DFT results

DFT (r2SCAN) predicts that a neutral Sc-on-Th antisite in ThSc3As4 (Pm-3m) (32-atom cell) has a density of states N(E) averaged over approximately EF ± 0.4 eV of 0.248 states/eV per atom.
DFT (r2SCAN) predicts that trigonal CdHgSSe (P3m1, No. 156) has an a-axis lattice constant of 4.275 Å and a c lattice constant of 6.967 Å.
TPSS predicts that rhombohedral AuInO2 (R-3m, No. 166) has a density of states N(E) averaged over approximately EF ± 0.4 eV of 0.174 states/eV per atom.
DFT (PBE) predicts that rhombohedral magnesium metasilicate (11-20) (R3c, No. 161) (7.3 Å thick film) has a calculated VBM–CBM gap of 3.5 eV. As measured, bulk MgSiO3 (enstatite, Pbca) has a band gap of 8.8 eV (300 K, normal-incidence specular reflectance).
PET-MAD-S 1.6 (machine-learned potential) gives tetragonal Mg4SiGe (P4/mmm, No. 123) a Debye characteristic temperature from elastic data of 509.3 K.
PBE+D3(BJ) predicts that HfVTe4 (P2/m) has an a-axis lattice constant of 6.424 Å, a unit cell dimension b of 3.740 Å, a c lattice constant of 6.532 Å, a crystal density of 7.828 g/cc, an average nearest-neighbor distance of 2.756 Å and a β (conventional cell) of 90.16 degrees.
DFT (PBE) predicts that BaNbO3 (Pm-3m) has a density of states N(E) averaged over approximately EF ± 0.4 eV of 0.235 states/eV per atom.
PBE+D3(BJ) predicts that a neutral sulfur monovacancy (V_S) in rhombohedral aluminum sulfide (R-3c, No. 167) (40-atom simulation cell, S-rich chemical potentials) (remark: doubtful: it includes the strain energy of another functional's geometry) has a formation energy of 4.2 eV.
DFT-LDA gives tetragonal thallium gallium telluride (101) (I4/mcm, No. 140) (10.5 Å thick film) an E_vac − E_CBM of 4.4 eV.
DFT (r2SCAN) predicts that a two-dimensional structure of β-vanadium pentoxide (layer count 1) has an electron effective mass m* of 0.74 m_e.
DFT (PBEsol) predicts that the (100) surface of RhCuAl4 (I422) (12.0 Å film) has a density of states N(E) averaged over approximately EF ± 0.2 eV of 0.451 states/eV per atom.
B3LYP gives orthorhombic AlGaPAs (Pmc21, No. 26) a calculated VBM–CBM gap of 2.4 eV.
DFT (PBE) gives Nb2AlC MAX phase (10-10) (13.5 Å thick film) a work function φ of 4.0 eV.
DFT (PBEsol) gives tetragonal Ga3P2As (100) (I-4m2, No. 119) (5.8 Å thick film) an E_vac − E_CBM of 5.0 eV.
DFT (r2SCAN) predicts that α-lithium aluminate (11-20) (5.6 Å thick film) has an ionisation energy of 6.2 eV.
DFT (PBE) gives SnGeSi2O8 (Pm) an electron effective mass m* of 0.34 m_e.
HSE06@PBE gives monoclinic GeSi2N4 (010) (P21/m, No. 11) (7.4 Å thick film) a calculated VBM–CBM gap of 2.3 eV.
HSE06@PBE gives hexagonal SiGe (0001) (P-6m2, No. 187) (H-terminated 12.9 Å slab) an E_vac − E_CBM of 3.3 eV.
DFT (PBE) predicts that neutral antisite arsenic on the ruthenium sublattice (As_Ru) in orthorhombic RuAsP (Pmn21, No. 31) (relative to the pure elements, supercell of 24 atoms) (remark: doubtful: it includes the strain energy of another functional's geometry) has a formation energy of 4.3 eV.
MACE-MPA-0 (machine-learned potential) predicts that monoclinic HfTiGa2As2 (C2, No. 5) has an isotropic shear modulus μ (Hill approximation) of 56.45 GPa and a Hill Young's modulus EH of 142.9 GPa.
WC gives tetragonal Ru5Cu2Al7 (P4/mmm, No. 123) a density of states N(E) averaged over approximately EF ± 0.4 eV of 0.480 states/eV per atom.
DFT (r2SCAN) predicts that the (100) surface of RuB2 (Pmmn) (4.3 Å film) has a work function φ of 4.9 eV.
r2SCAN+rVV10 predicts that a (100) film of Pt2GeSi (about 10 Å thick ({110} on the underlying tetragonal axes), with Ti for the outermost Ge) has a density of states N(E) averaged over approximately EF ± 0.2 eV of 0.431 states/eV per atom.
DFT (r2SCAN) gives tetragonal NaLiCl2 (110) (P4/mmm, No. 123) (8.1 Å thick film) an ionisation energy of 7.1 eV.